Pt2GaSe5F (space group #11) | r²SCAN+rVV10 | calculated minimum direct band gap 1.07 eV
Zr2SnO2 (zirconium tin oxide) (space group #139) | DFT-r2SCAN | net spin moment 0.0 μB/atom
intermetallic Nb2Mn3Al (space group #194), double counting: fixed, bands: pbesol, kelvin: 600 | PBEsol+DMFT at 600 K with a fixed double counting, paramagnetic | calculated paramagnetic-phase band gap from dynamical mean-field theory 0.0 eV | DMFT mass renormalization 2.56 | γ per formula unit (DMFT) 73.2 mJ/(mol K²) | largest screened local moment along one axis from paramagnetic DMFT 1.34 μB | maximum instantaneous local moment along a single axis (DMFT) 2.43 μB
intermetallic Ti6CuGa (space group #139) | DFT-r2SCAN | net spin moment 0.0 μB/atom